Simulation summary

1. Ba20Al5Ru7O44 in Pm: r²SCAN formation enthalpy -2.60 eV atom⁻¹
2. LaAu3Al3 in Pmmn: r²SCAN formation enthalpy -0.72 eV atom⁻¹
3. KAgUS3 in Cmcm: r²SCAN+rVV10 formation enthalpy -1.39 eV atom⁻¹
4. V12MnGa3 in Pmmm: r²SCAN formation enthalpy -0.21 eV atom⁻¹
5. Pb2SICl in P3m1: r²SCAN+rVV10 formation enthalpy -0.85 eV atom⁻¹
6. K3Ce2ThSe6 in C2/m: r²SCAN+rVV10 formation enthalpy -1.95 eV atom⁻¹
7. Ca4Ag2N in I4_1/amd: r²SCAN formation enthalpy -0.51 eV atom⁻¹
8. ZrPd3Au2 in Cmmm: r²SCAN formation enthalpy -0.58 eV atom⁻¹